Calculated properties

crystal  space group  method  result
Hf2GeAs  P4/mmm  DFT-r2SCAN  ε″ (interband, 3 eV) 16; ε″ (interband, 5 eV) 13
Ag2YSb2  Cmcm  DFT-r2SCAN  ε″ (interband, 3 eV) 15; ε″ (interband, 5 eV) 6.4
Al3AuBa2  Fmmm  DFT-r2SCAN  ε″ (interband, 0.5 eV) 38; ε″ (interband, 0.75 eV) 27; ε″ (interband, 1 eV) 28; ε″ (interband, 1.25 eV) 23; ε″ (interband, 1.5 eV) 14; ε″ (interband, 2 eV) 5.7
GaSrF6  R-3m  DFT-r2SCAN  ε″ (interband, 3 eV) 0.09; ε″ (interband, 5 eV) 0.01
La4SiAs2Se  P2/m  r²SCAN+rVV10  ε″ (interband, 0.5 eV) 24; ε″ (interband, 0.75 eV) 18; ε″ (interband, 1 eV) 12; ε″ (interband, 1.25 eV) 9.7; ε″ (interband, 1.5 eV) 8.9; ε″ (interband, 2 eV) 7.7
SnHfFe2  Fm-3m  DFT-r2SCAN  ε″ (interband, 3 eV) 16; ε″ (interband, 5 eV) 11
BaPt5Si2  Immm  DFT-r2SCAN  ε″ (interband, 3 eV) 11; ε″ (interband, 5 eV) 6.2
IrRhCaGe2  I-4m2  DFT-r2SCAN  ε″ (interband, 0.5 eV) 11; ε″ (interband, 0.75 eV) 22; ε″ (interband, 1 eV) 21; ε″ (interband, 1.25 eV) 17; ε″ (interband, 1.5 eV) 16; ε″ (interband, 2 eV) 15
TiCoRhIr  Pmmm  DFT-r2SCAN  ε″ (interband, 3 eV) 30; ε″ (interband, 5 eV) 8.0
CuPd5Mg6  Immm  DFT-r2SCAN  ε″ (interband, 0.5 eV) 57; ε″ (interband, 0.75 eV) 16; ε″ (interband, 1 eV) 7.5; ε″ (interband, 1.25 eV) 4.8; ε″ (interband, 1.5 eV) 3.7; ε″ (interband, 2 eV) 5.5
AlRh5Mg2Si2  P4/mbm  DFT-r2SCAN  ε″ (interband, 3 eV) 10; ε″ (interband, 5 eV) 7.0
Ir2MgO6  P42/mnm  DFT-r2SCAN  ε″ (interband, 3 eV) 5.0; ε″ (interband, 5 eV) 4.2
AlPd5I2  I4/mmm  r²SCAN+rVV10  ε″ (interband, 0.5 eV) 30; ε″ (interband, 0.75 eV) 11; ε″ (interband, 1 eV) 9.7; ε″ (interband, 1.25 eV) 14; ε″ (interband, 1.5 eV) 17; ε″ (interband, 2 eV) 24
Sn2Al3CuLa3  P-62m  DFT-r2SCAN  ε″ (interband, 0.5 eV) 23; ε″ (interband, 0.75 eV) 16; ε″ (interband, 1 eV) 25; ε″ (interband, 1.25 eV) 38; ε″ (interband, 1.5 eV) 31; ε″ (interband, 2 eV) 26
Pt2Rh3Ru4  C2/m  DFT-r2SCAN  ε″ (interband, 0.5 eV) 239; ε″ (interband, 0.75 eV) 142; ε″ (interband, 1 eV) 98; ε″ (interband, 1.25 eV) 78; ε″ (interband, 1.5 eV) 62; ε″ (interband, 2 eV) 38
Nb5CuSn3  P63/mcm  DFT-r2SCAN  ε″ (interband, 0.5 eV) 72; ε″ (interband, 0.75 eV) 50; ε″ (interband, 1 eV) 40; ε″ (interband, 1.25 eV) 33; ε″ (interband, 1.5 eV) 25; ε″ (interband, 2 eV) 20